DFT results

RhPt(001) slab (P4/nmm, no. 129), 7.7 Å thick film | hybrid DFT (HSE06) (remark: doubtful: it includes the strain energy of another functional's geometry) | surface energy: 1.8 J/m²
Ca3N2(10-10) slab (R-3c, no. 167), 5.3 Å thick film | TASK | electron affinity: 0.8 eV
FeCoNi2 (P4/mmm, no. 123), neutral Fe-on-Ni antisite defect, 32-atom supercell | DFT (r2SCAN) | mean outward shift of the defect site's first shell of neighbours: 0.021 Å | largest shift of a host atom: 0.058 Å
TiTaMo2 (P4mm, no. 99) | mBEEF | density of states within about 0.2 eV of the Fermi level: 1.029 states/eV per atom | mean Fermi velocity: 4.397 10⁵ m/s
FeAlF6 (P-31c, no. 163), neutral Al interstitial, 48-atom supercell | DFT (r2SCAN) | largest shift of a host atom: 0.314 Å
ZnB2C8N8, neutral C monovacancy (site 2 of 2) in a sheet, 19-atom supercell | hybrid DFT (HSE06) (remark: doubtful: two programs disagree under PBEsol) | largest spin moment on one atom: 1.256 μB
FrGaSSe(110) slab (P-1, no. 2), 10.6 Å thick film | TASK | ionization potential: 5.1 eV
V(001) slab (Fd-3m, no. 227), 8.0 Å thick film | DFT-PBEsol | work function: 3.6 eV [observed: V (bcc, Im-3m): work function = 4.3 eV (photoelectric emission)]
ZrNi2Si2 (I4/mmm, no. 139), Si-site Ir, site fraction 1/10 | DFT-PBEsol | substitution energy: 2.1 eV
La2Y4Sn3O2(101) slab (I4/mmm, no. 139), 13.7 Å thick film | DFT (r2SCAN) | work function: 2.6 eV
In4Ga3Te6Se (P-1) | DFT-PBEsol | density of states within about 0.4 eV of the Fermi level: 0.437 states/eV per atom
Cs2RbAg3As2 (R-3m, no. 166) | DFT-PBEsol | mean electronic relative permittivity: 7.309 | long-wavelength refractive index (mean over directions): 2.704
LaAg2Zn(10-10) slab (R-3m, no. 166), 7.9 Å thick film | DFT (r2SCAN) | surface energy: 0.9 J/m²
Hf2TiS4Se2 (C2/m, no. 12), two-dimensional crystal, 1-layer | rev-vdW-DF2 | energy of formation: -1.4 eV per atom
Cu2Al2S3Te (C2), As substituting for Te, 1 in 4 | r²SCAN+D3(BJ) | substitution energy: 0.8 eV
Sb3Te2(10-11) slab (R-3m, no. 166), 10.9 Å thick film | DFT-PBEsol | density of states within about 0.2 eV of the Fermi level: 0.418 states/eV per atom